Computed values

TaMoC2 in P4/mmm | HSE06 | average DOS within approximately ±0.4 eV of the Fermi level 0.367 states/eV per atom
AgCuSb in I4/mmm, tetragonal, (100) surface plane, film thickness 8.3 Å | BEEF-vdW | average DOS within approximately ±0.2 eV of the Fermi level 0.405 states/eV per atom
La3Ag4Sn2Ge2 in C2/m, (110) surface, 19.4 Å film | PBEsol | electron work function 3.52 eV
Sc3Ir3Ge2Si in P31m, neutral Sc-on-Ir antisite, 27-atom cell | HSE06 | average DOS within approximately ±0.4 eV of the Fermi level 0.172 states/eV per atom
V5Mo in C2/m | r2SCAN | cell parameter a 9.030 Å | lattice parameter b 4.254 Å | cell length c 5.206 Å | theoretical density 7.122 g cm⁻³ | mean nearest-neighbour (NN) spacing 2.574 Å | interaxial angle β in the conventional cell 125.1 degrees
Ti2AlN in P63/mmc, Se substituting for N, 1 in 8 | r2SCAN | cell parameter a 3.035 Å | cell length c 13.70 Å | avg. dopant–NN distance (6 neighbors) 2.322 Å | lattice volume change on a per-atom basis 4.502 %
SiTe2 in P21/c, sheet, 1 layer | HSE06+D3 | conduction band minimum below the vacuum level 3.39 eV
CdZn2S3 in P63mc, Al substituting for Zn (site 2 of 2), 1 in 16 | r2SCAN | substitution energy E<sub>sub</sub> 1.00 eV
Sc<sub>3</sub>Cu<sub>2</sub>Ga<sub>3</sub> in Cmcm, orthorhombic, Sn<sub>Ga</sub> center (10-fold site), 1/18 substitution | HSE06 (remark: doubtful: it includes the strain energy of another functional's geometry) | substitution energy E<sub>sub</sub> 0.15 eV
Pt<sub>7</sub>Cu in Fm-3m, cubic, Ge<sub>Cu</sub> center, 1/4 substitution | MACE-MPA-0 (machine-learned potential) | substitution energy E<sub>sub</sub> -0.50 eV
Zr3TiSi4O16 in C2 | r2SCAN | V/N 9.6 Å³/atom
Ta<sub>2</sub>Nb<sub>2</sub>CrN<sub>5</sub> in I4mm, tetragonal, (110) surface plane, film thickness 6.5 Å | MACE-MPA-0 (machine-learned potential) (remark: not the ground state; doubtful: the cell's symmetry or starting geometry may have kept it from a lower structure) | E<sub>surf</sub> 1.30 J/m²
Gd<sub>2</sub>Au<sub>2</sub>Sn in P4/mbm, tetragonal, (100) surface plane, film thickness 3.9 Å | HSE03 | electron work function 3.66 eV
plutonium monosilicide in Pnma, orthorhombic, (001) surface plane, film thickness 8.4 Å | GAM | average DOS within approximately ±0.2 eV of the Fermi level 2.917 states/eV per atom | degree of spin polarisation around E<sub>F</sub> 87.72 % | largest local spin magnetic moment μ<sub>spin</sub> 5.728 μ_B
Ti2PtNiAl2 in P-6m2 | SOGGA | calculated VBM–CBM gap 0.00 eV
InSnTe in R-3m, rhombohedral, two-dimensional (2D) nanosheet, 2 monolayers | r2SCAN+D3(BJ) | mean nearest-neighbour (NN) spacing 2.814 Å | distance between the outermost atomic planes 21.79 Å | average interlayer distance d 12.58 Å
Al<sub>2</sub>SnI<sub>4</sub>Br<sub>2</sub> in P1, triclinic | Hartree-Fock | calculated VBM–CBM gap 8.34 eV
Ba<sub>2</sub>CuSi<sub>2</sub>O<sub>7</sub> in C2/c, monoclinic, V<sub>Ba</sub> (q = 0) center, supercell size: 24 atoms, reference: pure elements | r2SCAN | E<sub>f</sub> 9.67 eV
zirconium germanate in I4<sub>1</sub>/a, tetragonal, Fe<sub>Ge</sub> center, 1/8 substitution | HSE06 (remark: doubtful: it includes the strain energy of another functional's geometry) | substitution energy E<sub>sub</sub> 2.17 eV
Sc<sub>4</sub>GeTe<sub>4</sub> in C2/m, monoclinic | LDA | average DOS within approximately ±0.4 eV of the Fermi level 0.188 states/eV per atom
Mg<sub>2</sub>NiBr<sub>6</sub> in C2/m, monoclinic, S<sub>Br</sub> center (next to 2 Mg and 1 Ni), 1/18 substitution | HSE06 | calculated width of the largest electronic gap close to E<sub>F</sub> 1.654 eV | calculated energy separation between the highest filled and lowest empty states 1.577 eV | total spin moment per cell 5 μ_B | largest local spin magnetic moment μ<sub>spin</sub> 1.611 μ_B
B4 magnesium sulfide, (11-20) surface plane, film thickness 14.1 Å | TASK | conduction band minimum below the vacuum level 1.00 eV
Pd<sub>3</sub>Ni<sub>3</sub>Ag<sub>2</sub>Sn<sub>4</sub> in P2/m, monoclinic, V<sub>Ni</sub> (q = 0) center (11-fold site), 24-site supercell | r2SCAN | average DOS within approximately ±0.4 eV of the Fermi level 0.366 states/eV per atom
Cr<sub>2</sub>Co in I4/mmm, tetragonal | optB88-vdW (remark: doubtful: it includes the strain energy of another functional's geometry) | E<sub>f</sub> 0.08 eV/atom
FeCoPtNi in I-4m2, tetragonal | PET-OMat-S (machine-learned potential) | E<sub>f</sub> -0.12 eV/atom
KMgBi in P4/nmm, tetragonal, Ar<sub>i</sub> (q = 0) center, supercell size: 24 atoms, reference: pure elements | LAK (remark: doubtful: it includes the strain energy of another functional's geometry) | E<sub>f</sub> 1.17 eV
Hf4AuZnC2 in P-6m2, neutral Hf vacancy (site 1 of 2), 32-atom cell | r2SCAN+SOC | average DOS within approximately ±0.4 eV of the Fermi level 0.547 states/eV per atom
ScBiSb<sub>2</sub>Se<sub>6</sub> in Cm, monoclinic | MACE-MPA-0+D3(BJ) (machine-learned potential) (remark: without LO-TO splitting) | highest optical phonon frequency at Γ 239 1/cm
YPd<sub>2</sub>Sb in P6<sub>3</sub>/mmc, hexagonal, (10-10) surface plane, film thickness 11.7 Å | vdW-DF2 | average DOS within approximately ±0.2 eV of the Fermi level 0.649 states/eV per atom
wurtzite aluminum nitride, vanadium substitutional on aluminum, 1/36 substitution | r2SCAN+rVV10 (remark: doubtful: it includes the strain energy of another functional's geometry) | substitution energy E<sub>sub</sub> 2.15 eV
NbRhCoGa in F-43m, (110) surface, 6.4 Å film | HSE06 (remark: doubtful) | electron work function 4.43 eV
HfRhGe in P-62m, (10-10) surface, 17.0 Å film | PET-OMat-S (machine-learned potential) | E<sub>surf</sub> 2.05 J/m²